Computed values

In2NpBr4F2 (C2/m) / r²SCAN+rVV10 / atomic volume 28.2 Å3/atom
NbW5 (010) surface (Cmmm, #65), terminated by half a layer of NbW over 2 W / DFT-r2SCAN / mean of the two principal surface stresses (tension positive) 2.5 N/m